Calculated properties

Task: estimate the HSE06 result for ordered Mg0.5Zn1.5BiSbN4 (P1, triclinic).
Answer: theoretical bandgap 1.59 eV

Q: What does HSE06 give for PtSnSe (Pca21)?
A: The theoretical bandgap is 0.67 eV.

Task: estimate the PBEsol result for Zr3PtPd2Zn3 (10-10) (P-62m, hexagonal) (t_film = 18.5 Å).
Answer: theoretical bandgap 0.00 eV

Q: What does HSEsol give for Hf2TaIr (110) (P4/mmm, tetragonal) (t_film = 9.2 Å)?
A: The theoretical bandgap is 0.00 eV.

Q: What does PBEsol give for CrIr4 (001) (I4/m, tetragonal) (t_film = 9.4 Å)?
A: The theoretical bandgap is 0.00 eV.

Q: What does evGW0@r²SCAN give for ordered Mg0.25Cd0.5Zn0.25Te (Cm, monoclinic)?
A: The theoretical bandgap is 2.35 eV.

Q: What does PBEsol give for ordered Sc2Hf0.5Ti0.5NbGe2 (I-42m, tetragonal)?
A: The theoretical bandgap is 0.00 eV.

Task: estimate the HSE06 result for In2GaAs2Sb (I-4m2, tetragonal).
Answer: theoretical bandgap 0.24 eV